DFT results

- clean C54-TiSi<sub>2</sub>(001) relative to a-SiO<sub>2</sub> with a surface coverage of 4.1 OH nm⁻², initial uptake of trichloro(cyclopentadienyl)hafnium with no inhibitor, 10 Pa precursor partial pressure: transition-state theory on r2SCAN+rVV10 (no better than guessing on published processes) (remark: this method missed its lab check on sticking probabilities; first steps on ideal surfaces, not a film's selectivity; one patch of a glass that a learned potential made; the slab has a lower form; this approach missed its lab check on selectivity; uptake on SiO2 may be too low; uptake on TiSi2(001) may be too high) log10 of the uptake rate on TiSi<sub>2</sub>(001) over that on SiO<sub>2</sub> at 150 °C 1.2, log10 of the uptake rate on TiSi<sub>2</sub>(001) over that on SiO<sub>2</sub> at 250 °C 2.2, log10 of the uptake rate on TiSi<sub>2</sub>(001) over that on SiO<sub>2</sub> at 350 °C 2.8